DFT results

Al$_4$GaSb$_5$ (space group I-4) | r2SCAN | calculated band gap: 1.39 eV; vs lab value: Al0.8Ga0.2Sb (alloy, F-43m): band gap = 1.49 eV (300 K, cast ingot, p-type 8.6e17 to 2.8e18 cm-3, optical)
HfZr2S4Se2 (space group P-3m1) | HSE06+D3(BJ) | calculated band gap: 1.25 eV
CTe$_2$ (space group Cmce), pressurized to 4 GPa | HISS | calculated band gap: 0.00 eV
NbIr$_2$Fe (space group Cmcm) | PBEsol | calculated band gap: 0.00 eV
IrRhSi$_2$ (space group P2$_1$/m), biaxial ε$_∥$ = +0.5%, (010) plane | SCAN | calculated band gap: 0.00 eV
beta-Zn2V2O7 (space group C2/m), +3.6% shear strain between [010] and [100] | DD-RSH-CAM | calculated band gap: 5.38 eV
KInBiH (space group P3m1) | r2SCANh | calculated band gap: 0.77 eV
MoMnPt$_4$Al$_2$ (space group P4mm) | AM05 | calculated band gap: 0.00 eV